PBEsol on r2SCAN geometries predicts that a single Ni impurity atom in glassy SiO2 with 1 OH group to 6 Si (ground-state site in each structural model, averaged over models) (remark: not checked against measurements; the glass is a bond-switching model) has a transition level ε(+2/+1) measured from the VBM of 1.05 eV, a transition level ε(+1/0) measured from the VBM of 3.54 eV and a transition level ε(0/−1) measured from the VBM of 4.04 eV.

G0W0 from r2SCAN + r2SCAN relaxation energies gives a tantalum dopant on a silicon site in HfSiO4 (#141) (remark: spin-orbit coupling matters here, and is left out; less sure for a partly filled d or f shell; the host's gap may be too narrow; not converged with the cell's size; not checked against measurements) a transition level ε(+1/0) measured from the VBM of 5.75 eV and a transition level ε(0/−2) measured from the VBM of 6.93 eV.

HSE06 predicts that a silver interstitial in C-type Dy2O3 (remark: a lower state may be missing; the carriers may be the host's own; less sure for a partly filled d or f shell; the host's gap may be too narrow; this method missed its lab check) has a transition level ε(+2/+1) measured from the VBM of 0.79 eV and a transition level ε(+2/+1) measured down from the CBM of 4.68 eV.

HSE06 predicts that a hydrogen interstitial neighboring a silver dopant on a zinc site in cubic ZnS (most favourable atomic arrangement for each defect charge) (remark: not checked against measurements) has a transition level ε(+1/0) measured from the VBM of 0.07 eV, a pressure coefficient of the (+1/0) transition level relative to the valence band maximum of -11 meV/GPa and a pressure dependence of the (+1/0) level depth below E_C, d(E_C − E_T)/dP of 74 meV/GPa.